Computed values

DD-r2SCAN gives an interstitial hydrogen atom (H_i) in theta-aluminum(III) oxide (net spin 0 μB at charge +1 and 1 μB at charge 0) (remark: one charge is never the lowest (negative U); such barriers missed their lab check, and real ones can be far lower) a classical capture barrier from the configuration-coordinate curves (hole capture at charge 0) of 0.39 eV. r2SCAN meta-GGA gives a vanadium-on-lanthanum substitution in hexagonal lanthanum sesquioxide (net spin 2 μB at charge 0 and 3 μB at charge -1) (remark: one vibration describes it poorly; from an extrapolated curve; such barriers missed their lab check, and real ones can be far lower) a classical capture barrier from the configuration-coordinate curves (electron capture at charge 0) of 0.18 eV and a Marcus capture barrier (electron capture at charge 0) of 0.19 eV. r2SCAN meta-GGA gives a manganese-on-silicon substitution (Mn_Si) in beta-carborundum (net spin 3 μB at charge 0 and 4 μB at charge -1) (remark: from an extrapolated curve; such barriers missed their lab check, and real ones can be far lower) a classical capture barrier from the configuration-coordinate curves (hole capture at charge -1) of 1.24 eV. HISS gives the bismuth–oxygen complex (Bi_Ge–O_i) in diamond-cubic germanium in #227 (net spin 1 μB at charge 0 and 0 μB at charge -1) (remark: one charge is never the lowest (negative U); the pair isn't bound at some charges; such barriers missed their lab check, and real ones can be far lower) a classical capture barrier from the configuration-coordinate curves (electron capture at charge 0) of 0.00 eV, a Marcus capture barrier (electron capture at charge 0) of 0.00 eV and a Marcus capture barrier (hole capture at charge -1) of 0.03 eV. HSE06 hybrid DFT gives a vacancy on the germanium sublattice (V_Ge) in argutite (germanium(IV) oxide) (net spin 2 μB at charge 0 and 1 μB at charge -1) (remark: the same atoms are lower as another defect; such barriers missed their lab check, and real ones can be far lower) a classical capture barrier from the configuration-coordinate curves (electron capture at charge 0) of 0.09 eV, a Marcus capture barrier (electron capture at charge 0) of 0.16 eV, a classical capture barrier from the configuration-coordinate curves (hole capture at charge -1) of 0.15 eV and a Marcus capture barrier (hole capture at charge -1) of 0.05 eV. HSE06 hybrid DFT predicts that a scandium-on-zinc substitution (Sc_Zn) in zinc-blende ZnS in #216 (net spin 0 μB at charge +1 and 1 μB at charge 0) (remark: such barriers missed their lab check, and real ones can be far lower) has a classical capture barrier from the configuration-coordinate curves (electron capture at charge +1) of 0.00 eV and a Marcus capture barrier (electron capture at charge +1) of 0.00 eV. r2SCAN meta-GGA gives a palladium-on-gallium substitution (Pd_Ga) in zinc-blende gallium monoarsenide in #216 (net spin 2 μB at charge -1 and 1 μB at charge -2) (remark: the spin is unsure; from an extrapolated curve; such barriers missed their lab check, and real ones can be far lower) a classical capture barrier from the configuration-coordinate curves (hole capture at charge -2) of 1.12 eV. r2SCAN meta-GGA predicts that the aluminum–hydrogen complex (Al_Zr–H_i) in hafnium zirconate (HfZrO4) in #7 (net spin 1 μB at charge -1 and 0 μB at charge -2, in a metastable form at charge -2) (remark: one charge is never the lowest (negative U); one charge would lose its carrier to a band; such barriers missed their lab check, and real ones can be far lower) has a classical capture barrier from the configuration-coordinate curves (electron capture at charge -1) of 0.28 eV. HSE06 hybrid DFT gives a tellurium-on-oxygen substitution (Te_O) in bixbyite diindium trioxide (net spin 1 μB at charge +5 and 0 μB at charge +4) (remark: one charge is never the lowest (negative U); it has rearranged away from the named sites; an unsure charge correction; the host also self-traps holes; such barriers missed their lab check, and real ones can be far lower) a classical capture barrier from the configuration-coordinate curves (hole capture at charge +4) of 0.04 eV and a Marcus capture barrier (hole capture at charge +4) of 0.04 eV. DD-r2SCAN gives a carbon-on-oxygen substitution (C_O) in polar orthorhombic hafnium(IV) oxide in #29 (on the O site with 4 Hf neighbours at a mean 2.18 Å, net spin 0 μB at charge +2 and 1 μB at charge +1, in a metastable form at charge +1) (remark: it has rearranged away from the named sites; from an extrapolated curve; such barriers missed their lab check, and real ones can be far lower) a classical capture barrier from the configuration-coordinate curves (electron capture at charge +2) of 0.16 eV. DD-r2SCAN predicts that a cobalt-on-titanium substitution (Co_Ti) in anatase titanium(IV) oxide (net spin 3 μB at charge +2 and 2 μB at charge +1, in a metastable form at charge +2) (remark: the same atoms are lower as another defect; from an extrapolated curve; such barriers missed their lab check, and real ones can be far lower) has a classical capture barrier from the configuration-coordinate curves (electron capture at charge +2) of 1.36 eV and a Marcus capture barrier (electron capture at charge +2) of 1.14 eV. r2SCAN meta-GGA gives a germanium-on-cadmium substitution (Ge_Cd) in sphalerite-type cadmium(II) telluride (net spin 0 μB at charge +2 and 1 μB at charge +1) (remark: from an extrapolated curve; such barriers missed their lab check, and real ones can be far lower) a classical capture barrier from the configuration-coordinate curves (electron capture at charge +2) of 0.29 eV. r2SCAN meta-GGA predicts that a magnesium-on-tin substitution (Mg_Sn) in rutile tin(IV) oxide (net spin 1 μB at charge -1 and 0 μB at charge -2) (remark: such barriers missed their lab check, and real ones can be far lower) has a classical capture barrier from the configuration-coordinate curves (electron capture at charge -1) of 0.32 eV. DD-r2SCAN gives the zirconium–zirconium complex (Zr_Si–Zr_Si) in alpha-quartz silicon(IV) oxide in #154 (net spin 0 μB at charge 0 and 1 μB at charge -1, in a metastable form at charge 0) (remark: the same atoms are lower as another defect; the pair isn't bound at some charges; the carrier changes its orbital on the way; from an extrapolated curve; such barriers missed their lab check, and real ones can be far lower) a classical capture barrier from the configuration-coordinate curves (electron capture at charge 0) of 0.01 eV. HSE06 hybrid DFT predicts that the gold–boron complex (Au_Si–B_Si) in diamond cubic elemental silicon in #227 (net spin 2 μB at charge 0 and 3 μB at charge -1) (remark: the spin is unsure; the pair isn't bound at some charges; such barriers missed their lab check, and real ones can be far lower) has a classical capture barrier from the configuration-coordinate curves (electron capture at charge 0) of 0.61 eV, a Marcus capture barrier (electron capture at charge 0) of 0.60 eV and a Marcus capture barrier (hole capture at charge -1) of 0.59 eV. HSE06 hybrid DFT predicts that N on O's site next to interstitial H in InGaZnO4 in P2/m (with its cations ordered, on the O site with 2 Ga + 2 Zn neighbours at a mean 2.03 Å, net spin 1 μB at charge +3 and 0 μB at charge +2, in a metastable form at charge +2) (remark: one charge is never the lowest (negative U); the pair isn't bound at some charges; such barriers missed their lab check, and real ones can be far lower) has a classical capture barrier from the configuration-coordinate curves (electron capture at charge +3) of 0.05 eV, a Marcus capture barrier (electron capture at charge +3) of 0.08 eV, a classical capture barrier from the configuration-coordinate curves (hole capture at charge +2) of 0.03 eV and a Marcus capture barrier (hole capture at charge +2) of 0.04 eV. DD-r2SCAN predicts that a nitrogen-on-oxygen substitution (N_O) in cubic scandium sesquioxide in #206 (net spin 0 μB at charge +1 and 1 μB at charge 0) (remark: a lower electronic state was found; the carrier changes its orbital on the way; one vibration describes it poorly; from an extrapolated curve; such barriers missed their lab check, and real ones can be far lower) has a classical capture barrier from the configuration-coordinate curves (electron capture at charge +1) of 0.01 eV. HISS predicts that Sr on Zr's site in monoclinic ZrO2 in P21/c (net spin 1 μB at charge -1 and 0 μB at charge -2) (remark: one charge is never the lowest (negative U); such barriers missed their lab check, and real ones can be far lower) has a classical capture barrier from the configuration-coordinate curves (electron capture at charge -1) of 0.95 eV and a Marcus capture barrier (electron capture at charge -1) of 1.34 eV. HSE06 hybrid DFT gives the zinc–hydrogen complex (Zn_Al–H_i) in wurtzite aluminium nitride (net spin 1 μB at charge -1 and 0 μB at charge -2) (remark: one charge is never the lowest (negative U); the pair isn't bound at some charges; from an extrapolated curve; such barriers missed their lab check, and real ones can be far lower) a classical capture barrier from the configuration-coordinate curves (hole capture at charge -2) of 0.98 eV. DD-r2SCAN gives the hafnium–vacancy complex (Hf_Ga–V_O) in beta-gallium sesquioxide (on the Ga site with 6 O neighbours at a mean 2.00 Å and the O site with 4 Ga neighbours at a mean 2.01 Å, net spin 1 μB at charge +2 and 0 μB at charge +1, in a metastable form at charge +2 and +1) (remark: one charge is never the lowest (negative U); the pair isn't bound at some charges; from an extrapolated curve; such barriers missed their lab check, and real ones can be far lower) a classical capture barrier from the configuration-coordinate curves (electron capture at charge +2) of 0.34 eV. HSE06 hybrid DFT predicts that a vacancy on the phosphorus sublattice (V_P) in zinc-blende gallium monophosphide in #216 (net spin 1 μB at charge 0 and 0 μB at charge -1) (remark: one charge is never the lowest (negative U); from an extrapolated curve; such barriers missed their lab check, and real ones can be far lower) has a classical capture barrier from the configuration-coordinate curves (electron capture at charge 0) of 0.19 eV and a classical capture barrier from the configuration-coordinate curves (hole capture at charge -1) of 0.32 eV. r2SCAN meta-GGA predicts that B on Ga's site next to Fe on Ga's site in wurtzite GaN in P63mc (net spin 4 μB at charge +1 and 5 μB at charge 0) (remark: may be a broken-symmetry spin state; such barriers missed their lab check, and real ones can be far lower) has a classical capture barrier from the configuration-coordinate curves (electron capture at charge +1) of 1.34 eV. DD-r2SCAN predicts that an oxygen substitutional (O_C) in cubic diamond (carbon) (net spin 1 μB at charge -1 and 0 μB at charge -2) (remark: such barriers missed their lab check, and real ones can be far lower) has a classical capture barrier from the configuration-coordinate curves (electron capture at charge -1) of 0.00 eV and a Marcus capture barrier (electron capture at charge -1) of 0.00 eV. HSE06 hybrid DFT predicts that Sn on Mg's site in MgO in Fm-3m (net spin 0 μB at charge +2 and 1 μB at charge +1) (remark: one charge is never the lowest (negative U); from an extrapolated curve; such barriers missed their lab check, and real ones can be far lower) has a classical capture barrier from the configuration-coordinate curves (electron capture at charge +2) of 0.03 eV, a Marcus capture barrier (electron capture at charge +2) of 0.02 eV and a Marcus capture barrier (hole capture at charge +1) of 1.48 eV.